Computed values

When a wurtzite Al0.67Sc0.33N(0001) thin-film capacitor with its top and bottom Mo(110) electrodes shorted together (8 cation planes thick, ordered alloy with zigzag chains of the rarer cation, bcc Mo strained to fit the film, abrupt single-domain model, with 1/3 N added for each outermost cation at its top interface, polarized away from the top interface) is calculated with HSE06 band edges on the r2SCAN+rVV10 line-up (remark: this method missed its lab check; an electrode reconstructed), the conduction-band offset from the electrode Fermi level (P away from the interface) is 1.52 eV, the Schottky barrier for electrons ΦBn (P toward the contact) is 1.76 eV, the hole barrier height for polarization directed away from the interface is 2.72 eV and the p-type SBH (polarization into the interface) is 2.48 eV.
When an O vacancy near the interface of amorphous Al2O3 on monolayer WSe2 (2.5 Å into the amorphous Al2O3 from interface 2, at a site bonded to 3 Al) is calculated with HSE06+D3(BJ) (remark: one site in one model; one charge is only metastable; this method missed its lab check), the CTL (+1/0) referenced to the VBM of single-layer WSe2 is -0.08 eV, the (+1/0) transition level below the conduction band minimum of monolayer WSe2 is 1.82 eV, the thermodynamic transition level ε(+1/0) relative to the valence band maximum of amorphous Al2O3 is 2.17 eV and the trap depth below the conduction band of amorphous Al2O3, +1/0 transition is 3.26 eV.
When [Fe(C10H12N2O8)(OH)]²⁻(aq) (distorted pentagonal bipyramidal, sextet, ligand bound by 2 amine N and 4 carboxyl O; ligand, in any protonation state: ethylenediaminetetraacetate) is calculated with B3LYP-D4/C-PCM with no outer waters, the internuclear distance between the most positively charged H and the O bonded to it is 0.968 Å, the E_ZPE is 659.7 kJ mol⁻¹ and the coordination number of Fe is 7.
When a Ti atom (in Cl2HOTi; bonded to O and 2 Cl, and to 2 O of the surface) of the adsorbed product of the step O-TiCl3* + H2O → O-TiCl2(OH)* + HCl (earlier: TiCl4 binds at O-H and loses Cl as HCl) on am-InGaZnO4 with a surface OH concentration of 6.9 per nm² (coverage 0.86 per nm²) is calculated with r2SCAN ΔSCF on r2SCAN+rVV10 geometries (remark: not checked against measurements; one small patch, and a learned potential made the glass; the surface is metastable, as it has a lower form; the product may have lower forms; less sure for a transition metal in a compound), the initial-state contribution to the titanium 2p3/2 chemical shift from titanium with 4 bonded chlorine neighbours in TiCl4 vapour is -1.17 eV.